Calculated properties

- strontium tantalum sulfide SrTaS3 in Pnma, no. 62: r2SCAN, from the Fermi surface direction-averaged plasma frequency 1.78 eV
- Be2SnGeP4 in I-4, no. 82: r²SCAN E_form -0.3 eV/atom
- Ta-Pt compound TaPt2 in Immm, no. 71: r²SCAN bulk modulus B 276 GPa
- GeAs in R3m: r2SCAN+rVV10 E_form 0.0 eV/atom
- cobalt scandium oxide Co3ScO6 in C2/m, no. 12: r²SCAN E_form -1.9 eV/atom
- Hf-Bi compound HfBi in Pnma, no. 62: r²SCAN (remark: the magnetic order is undecided) max. atomic moment 0.10 μB, J_s 0.04 T, magnitude of the spin polarisation P at the Fermi energy 7 %, energetic preference for ferromagnetism over the lowest-lying alternative ordering 1 meV per magnetic atom
- copper cobalt aluminum oxide Cu3CoAl2O6 in P63/mcm, no. 193: r2SCAN+U computed E_g 2.1 eV
- strontium iridium oxide Sr3Ir2O8 in P-6, no. 174, temperature: 300: Boltzmann equation in the hybrid HSE06 (remark: without scattering by spins) average κ_L at 300 K (HSE06, BTE) 5.85 W/m·K, smallest eigenvalue of the HSE06 κ_l tensor at 300 K 3.04 W/m·K, ratio of the largest to the smallest principal lattice thermal conductivity at 300 K calculated with the HSE06 hybrid functional 3.8
- Ga3Ge2AsSe3 in P21, no. 4: r2SCANh computed E_g 1.9 eV
- Te5Se in C2/c, no. 15: r²SCAN bulk modulus B 11 GPa
- Mg4P6N12Te in P63mc, no. 186: r²SCAN volume 14 Å^3/atom
- Sc3Al5O12 in R3: HSE computed E_g 6.9 eV
- Zr2Ir2GeTe in P-4m2: GGA-PBEsol modulus of rigidity (G) 68 GPa, modulus of elasticity 179 GPa
- Cu2BeGeS4 in I-4, no. 82, temperature: 300, grain: 20: Boltzmann equation in PET-MAD, on a structure that the potential relaxed and DFT didn't direction-averaged κ_L for 20 nm grains at 300 K from the phonon BTE with an MLIP 1.47 W/m·K
- Co3Be3SiB2(10-11) in P-62m, no. 189, spin-paired calculation: GGA-PBEsol work function Φ 4.9 eV
- copper iridium telluride CuIrTe2 in P-3m1, no. 164, (01-12) slab: GGA-PBEsol work function Φ 4.6 eV
- Ra2Ba4Er3Pa3O18 in C2/m, no. 12: r2SCAN+rVV10 volume 17 Å^3/atom
- lutetium calcium oxyborate (Ca4LuO(BO3)3) in Cm, no. 8: r²SCAN modulus of rigidity (G) 46 GPa, modulus of elasticity 121 GPa
- Sn3GeS4 in R3: r2SCANh static ε_r 19
- YbMn4Be10As10 in C2/m: r²SCAN modulus of rigidity (G) 48 GPa, modulus of elasticity 121 GPa
- K2LiAsO4 in Pbca: r²SCAN modulus of rigidity (G) 11 GPa, modulus of elasticity 30 GPa
- magnesium iron fluoride MgFeF5 in Amm2, no. 38, temperature: 300: Boltzmann equation in PET-OMat, on a structure that the potential relaxed and DFT didn't average lattice thermal conductivity at 300 K from the Boltzmann transport equation with a machine-learned potential 3.18 W/m·K, lattice thermal conductivity along the most conductive direction at 300 K from the Boltzmann transport equation with a machine-learned potential 5.62 W/m·K, lowest directional lattice thermal conductivity at 300 K from the Boltzmann transport equation with a machine-learning interatomic potential 1.37 W/m·K, max/min LTC anisotropy at 300 K (MLIP-BTE) 4.09, isotropic average of κ_l at 300 K in the absence of isotopic disorder (MLFF-based Boltzmann transport calculation) 3.18 W/m·K, average fractional linewidth Γ/ω at T = 300 K from the phonon BTE with an ML potential 7.79 %
- yttrium indium boride Y3InB in Pm-3m, no. 221, spin-paired calculation: r²SCAN volume 26 Å^3/atom
- Pd-Au-In compound Pd5Au2In2 in Cmcm, no. 63, (100) slab: r²SCAN specific surface energy 1.3 J m⁻²